DFT results

r2SCAN meta-GGA run on α-TeO2 (space group P41212), Re on Te's site (remark: this charge state isn't settled) finished: nearest-neighbor Re-O distance (charge state +3) = 1.72 Å, displacement of Re from the lattice site in charge state +3 = 0.12 Å, nearest-neighbor Re-O distance (charge state +2) = 1.77 Å, displacement of Re from the lattice site in charge state +2 = 0.35 Å, nearest-neighbor Re-O distance (charge state +1) = 1.78 Å, displacement of Re from the lattice site in charge state +1 = 0.35 Å
DD-RSH-CAM run on ordered inverse spinel zinc orthostannate (space group P4_122, tetragonal), Re incorporated on the Zn sublattice (Re_{Zn}), substitutional site 4a, coordination number 6 with O ligands, mean bond length at the site 2.13 Å finished: nearest-neighbor Re-O distance (charge state +5) = 1.75 Å, displacement of Re from the lattice site in charge state +5 = 0.11 Å, nearest-neighbor Re-O distance (charge state +4) = 1.82 Å, displacement of Re from the lattice site in charge state +4 = 0.02 Å, nearest-neighbor Re-O distance (charge state +3) = 1.88 Å, displacement of Re from the lattice site in charge state +3 = 0.05 Å